First-principles data

compound	case	functional	remark	result
amorphous InGaZnO4 (a-InGaZnO4)	O atom (bonded to 1 In, 1 Ga and 2 Zn; 3.04 Å from the defect) at an O vacancy holding one H (charge +1; as H on metal; the missing O was bonded to 2 Ga and 1 Zn; nearest metals Ga at 1.9 Å, Zn at 2.4 Å, Ga at 2.9 Å, Ga at 3.0 Å and In at 3.5 Å)	r2SCAN	not checked against measurements; a learned potential made the glass; without the cell's charged background, about 0.2 eV higher per unit of positive charge; with the core hole its sign may differ	initial-state O 1s core-level binding energy shift relative to the O average in the defect-free film -0.26 eV; O 1s BE shift (initial state only, same atom, defective minus pristine) -0.07 eV
amorphous In-Zn oxide (In:Zn = 2:1)	O atom (bonded to 4 In; 2.88 Å from the defect) at an O vacancy (charge 0; the missing O was bonded to 3 In; nearest metals In at 1.7 Å, In at 1.8 Å, In at 2.8 Å, In at 3.3 Å and In at 3.7 Å)	r2SCAN	not checked against measurements; a learned potential made the glass; with the core hole its sign may differ	initial-state O 1s core-level binding energy shift relative to the O average in the defect-free film 0.64 eV; O 1s BE shift (initial state only, same atom, defective minus pristine) -0.10 eV
a-InGaZnO (In:Ga:Zn = 3:1:2)	O atom (bonded to 2 In and 2 Zn; 3.07 Å from the defect) at an O vacancy holding two H (charge 0; as two H on metals; the missing O was bonded to 1 In, 1 Ga and 2 Zn; nearest metals Zn at 1.9 Å, Ga at 1.9 Å, Zn at 2.2 Å, In at 2.8 Å and Ga at 3.4 Å)	r2SCAN	not checked against measurements; a learned potential made the glass; with the core hole its sign may differ	initial-state O 1s core-level binding energy shift relative to the O average in the defect-free film -0.19 eV; O 1s BE shift (initial state only, same atom, defective minus pristine) -0.09 eV
a-In-Ga-O (cation ratio In:Ga = 1:1)	O atom (bonded to 3 Ga; 3.42 Å from the defect) at an O vacancy holding two H (charge +2; as one H on metal and a hydroxyl; the missing O was bonded to 1 In and 2 Ga; nearest metals Ga at 1.6 Å, In at 2.1 Å, Ga at 2.7 Å, Ga at 3.0 Å and In at 3.2 Å)	r2SCAN	not checked against measurements; a learned potential made the glass; without the cell's charged background, about 0.2 eV higher per unit of positive charge; with the core hole its sign may differ	initial-state O 1s core-level binding energy shift relative to the O average in the defect-free film 0.06 eV; O 1s BE shift (initial state only, same atom, defective minus pristine) 0.04 eV
a-In-Zn-O (cation ratio In:Zn = 1:3)	O atom (bonded to 2 In and 2 Zn; 3.53 Å from the defect) at an O vacancy (charge 0; the missing O was bonded to 1 In and 3 Zn; nearest metals In at 1.7 Å, Zn at 1.8 Å, Zn at 1.9 Å, Zn at 2.3 Å and Zn at 3.4 Å)	r2SCAN	not checked against measurements; a learned potential made the glass; with the core hole its sign may differ	initial-state O 1s core-level binding energy shift relative to the O average in the defect-free film -0.06 eV; O 1s BE shift (initial state only, same atom, defective minus pristine) -0.12 eV
a-InGaZnO (In:Ga:Zn = 1:1:2)	O atom (bonded to 1 In and 2 Ga; 2.27 Å from the defect) at interstitial H (charge +1; as a hydroxyl; nearest metals Ga at 2.4 Å, Zn at 2.6 Å, Zn at 2.8 Å, Ga at 2.8 Å and In at 3.0 Å)	r2SCAN	not checked against measurements; a learned potential made the glass; without the cell's charged background, about 0.2 eV higher per unit of positive charge; with the core hole its sign may differ	initial-state O 1s core-level binding energy shift relative to the O average in the defect-free film -0.10 eV; O 1s BE shift (initial state only, same atom, defective minus pristine) 0.18 eV
a-Ga-Zn-O (cation ratio Ga:Zn = 1:5)	O atom (bonded to 2 Ga and 2 Zn; 3.23 Å from the defect) at an O vacancy holding one H (charge -1; as H on metal; the missing O was bonded to 4 Zn; nearest metals Zn at 1.4 Å, Zn at 1.6 Å, Zn at 1.8 Å, Zn at 2.2 Å and Zn at 3.6 Å)	r2SCAN	not checked against measurements; a learned potential made the glass; metals trap two of the electrons, and in HSE06 such forms are almost never as stable as charge +1; without the cell's charged background, about 0.2 eV higher per unit of positive charge; with the core hole its sign may differ	initial-state O 1s core-level binding energy shift relative to the O average in the defect-free film 0.44 eV; O 1s BE shift (initial state only, same atom, defective minus pristine) -0.27 eV
amorphous In-Ga-Zn oxide (In:Ga:Zn = 5:1:6)	O atom (bonded to 2 In, 1 Ga and 1 Zn; 3.22 Å from the defect) at interstitial H (charge -1; as H on metal; nearest metals In at 1.9 Å, Zn at 1.9 Å, Zn at 3.0 Å, In at 3.1 Å and In at 3.3 Å)	r2SCAN	not checked against measurements; a learned potential made the glass; usually not the lowest form at this charge; without the cell's charged background, about 0.2 eV higher per unit of positive charge; with the core hole its sign may differ	initial-state O 1s core-level binding energy shift relative to the O average in the defect-free film 0.21 eV; O 1s BE shift (initial state only, same atom, defective minus pristine) -0.04 eV
amorphous In-Ga-Zn oxide (In:Ga:Zn = 2:2:1)	O atom (bonded to 2 In, 1 Ga and 1 Zn; to 2 In and 1 Ga without the defect; 3.89 Å from the defect) at interstitial H (charge +1; as a hydroxyl; nearest metals Zn at 2.4 Å, Zn at 2.4 Å, In at 2.7 Å, In at 3.4 Å and Ga at 3.5 Å)	r2SCAN	not checked against measurements; a learned potential made the glass; without the cell's charged background, about 0.2 eV higher per unit of positive charge; with the core hole its sign may differ	initial-state O 1s core-level binding energy shift relative to the O average in the defect-free film -0.12 eV; O 1s BE shift (initial state only, same atom, defective minus pristine) 0.29 eV
a-InGaZnO (In:Ga:Zn = 3:1:1)	O atom (bonded to 2 In and 1 Ga; 2.65 Å from the defect) at interstitial H (charge -1; as H on metal; nearest metals Ga at 1.7 Å, In at 1.8 Å, Zn at 2.7 Å, In at 3.2 Å and In at 3.3 Å)	r2SCAN	not checked against measurements; a learned potential made the glass; usually not the lowest form at this charge; without the cell's charged background, about 0.2 eV higher per unit of positive charge; with the core hole its sign may differ	initial-state O 1s core-level binding energy shift relative to the O average in the defect-free film -0.33 eV; O 1s BE shift (initial state only, same atom, defective minus pristine) -0.28 eV
amorphous Ga-Zn oxide (Ga:Zn = 1:2)	O atom (bonded to 3 Zn; 3.13 Å from the defect) at interstitial H (charge -1; as H on metal; nearest metals Ga at 1.6 Å, Zn at 1.8 Å, Zn at 2.8 Å, Ga at 2.9 Å and Ga at 2.9 Å)	r2SCAN	not checked against measurements; a learned potential made the glass; usually not the lowest form at this charge; without the cell's charged background, about 0.2 eV higher per unit of positive charge; with the core hole its sign may differ	initial-state O 1s core-level binding energy shift relative to the O average in the defect-free film -0.58 eV; O 1s BE shift (initial state only, same atom, defective minus pristine) 0.06 eV
a-InGaZnO (In:Ga:Zn = 4:1:1)	O atom (neighbours Ga at 1.88 Å (which has 5 O), Ga at 1.94 Å (5 O), Zn at 2.13 Å (6 O), In at 2.49 Å (6 O)), melt-quench model no. 2, without defects	r2SCAN	not checked against measurements; a learned potential made the glass	initial-state O 1s core-level binding energy shift relative to the O average in the defect-free film -0.12 eV
amorphous In-Ga-Zn oxide (In:Ga:Zn = 1:3:2)	O atom (bonded to 1 Ga and 2 Zn; 3.62 Å from the defect) at an O vacancy holding one H (charge +1; as H on metal; the missing O was bonded to 2 In and 1 Ga; nearest metals Ga at 1.8 Å, In at 2.1 Å, In at 2.2 Å, Ga at 3.1 Å and Ga at 3.2 Å)	r2SCAN	not checked against measurements; a learned potential made the glass; without the cell's charged background, about 0.2 eV higher per unit of positive charge; with the core hole its sign may differ	initial-state O 1s core-level binding energy shift relative to the O average in the defect-free film -0.24 eV; O 1s BE shift (initial state only, same atom, defective minus pristine) 0.18 eV
a-InGaZnO (In:Ga:Zn = 1:3:6)	O atom (bonded to 1 In, 1 Ga and 2 Zn; 3.00 Å from the defect) at an O vacancy (charge 0; the missing O was bonded to 1 In, 2 Ga and 1 Zn; nearest metals Ga at 1.6 Å, Ga at 1.7 Å, Zn at 1.8 Å, In at 2.8 Å and Ga at 3.2 Å)	r2SCAN	not checked against measurements; a learned potential made the glass; with the core hole its sign may differ	initial-state O 1s core-level binding energy shift relative to the O average in the defect-free film 0.70 eV; O 1s BE shift (initial state only, same atom, defective minus pristine) -0.06 eV
a-InGaZnO (In:Ga:Zn = 1:1:4)	O atom (bonded to 2 Ga and 1 Zn; 2.65 Å from the defect) at interstitial H (charge -1; as a hydroxyl; nearest metals Ga at 2.5 Å, Zn at 2.6 Å, Zn at 2.6 Å, In at 2.6 Å and Zn at 2.7 Å)	r2SCAN	not checked against measurements; a learned potential made the glass; it may ionize in a larger cell; metals trap two of the electrons, and in HSE06 such forms are almost never as stable as charge +1; without the cell's charged background, about 0.2 eV higher per unit of positive charge; with the core hole its sign may differ	initial-state O 1s core-level binding energy shift relative to the O average in the defect-free film 0.15 eV; O 1s BE shift (initial state only, same atom, defective minus pristine) -0.38 eV
a-In-Zn-O (cation ratio In:Zn = 5:1)	O atom (bonded to 4 In; 2.84 Å from the defect) at interstitial H (charge +1; as a hydroxyl; nearest metals In at 2.6 Å, In at 2.7 Å, In at 2.7 Å, In at 2.8 Å and In at 3.0 Å)	r2SCAN	not checked against measurements; a learned potential made the glass; without the cell's charged background, about 0.2 eV higher per unit of positive charge; with the core hole its sign may differ	initial-state O 1s core-level binding energy shift relative to the O average in the defect-free film 0.48 eV; O 1s BE shift (initial state only, same atom, defective minus pristine) 0.08 eV